First-principles data

crystal; case; method; remark; shortest bond length Si-Co [Å]; longest bond length Si-Co [Å]; bond length Si-Si [Å]; bond length Si-C (to the adsorbate) [Å]
CoSi2(111) (bare, Si-Co-Si termination); "surface Si atom (bonded to 3 Co and 2 Si, and to C of the adsorbate; 1.4 Å below the adsorbate-free surface's top heavy atom) beside reacted CF (split into C (on Si) and F (on Si)), at a coverage of 0.91/nm²"; r2SCAN+rVV10; other products may be lower; 2.28; 2.31; 2.55; 2.00